{"compound": "amorphous In-Ga oxide (In:Ga = 3:1)", "system": "In atom (bonded to 5 O at 2.04 to 2.22 Å), defect-free, quenched sample 1", "method": "r²SCAN", "remark": "such values missed their lab check, which had only other elements; a learned potential made the glass", "QCC C_Q for In-115 [MHz]": -203, "quadrupole asymmetry parameter η": 0.60}
{"compound": "aqueous equilibrium [TaO(OH)4(H2O)]⁻ + C4H6O6 ⇌ [Ta(C4H3O6)(OH)3]⁻ + 3 H2O", "system": "ligand, in any protonation state: L-tartrate", "method": "PBE0-D3(BJ)/SMD//B3LYP-D4 with no outer waters", "remark": "not checked against measurements, and ωB97M-V/SMD's mean absolute error on binding constants is 8.1 log units", "log10(Keq) at T = 25 °C": 19.1}
{"compound": "α-cristobalite SiO2(101) with 4.9 single silanols per nm²", "system": "Mo atom (in Cl2H2MoO2; bonded to 2 O and 2 Cl, and to O of the surface) of the adsorbed product of the step O-MoCl3(OH)* + H2O → O-MoCl2(OH)2* + HCl (earlier: MoCl5 binds at O-H and loses Cl as HCl, then H2O replaces the grafted group's Cl with OH, releasing HCl), coverage 0.61 per nm²", "method": "r2SCAN+rVV10", "remark": "the product may have lower forms", "Mo-O bond length (min) [angstrom]": 1.86, "longest Mo–O bond length [angstrom]": 1.88, "Mo-Cl bond length (min) [angstrom]": 2.27, "longest Mo–Cl bond length [angstrom]": 2.43, "bond length between adsorbate Mo and surface O [angstrom]": 1.81, "perpendicular height above the outermost heavy atom of the adsorbate-free substrate [angstrom]": 1.3}
{"compound": "H-terminated Ge(100)-(2×1) (one H per dimer atom)", "system": "etch step (*Ge)2(*GeH)GeH + HCl(g) → (*Ge)2(*GeH)GeCl + H2(g) (HCl replacing H), 1.28 nm² cell", "method": "r2SCAN+rVV10", "Ge-Cl distance at the transition state (a bond that the reaction forms) [Å]": 2.87, "H-H distance at the transition state (a bond that the reaction forms) [Å]": 0.84, "chlorine–hydrogen separation in the transition state for the bond that breaks [angstrom]": 1.89, "germanium–hydrogen separation in the transition state for the bond that breaks [angstrom]": 1.92, "transition-state imaginary frequency ν‡ (lower limit) [cm⁻¹]": 622}